Computed values

optB88-vdW predicts that Sc3RuLiAg in No. 139 (remark: doubtful: it includes the strain energy of another functional's geometry) has a ΔE_mix vs. P4/mmm Sc3RuAg2 and P4/mmm Sc3RuLi2 of -36.08 meV/atom.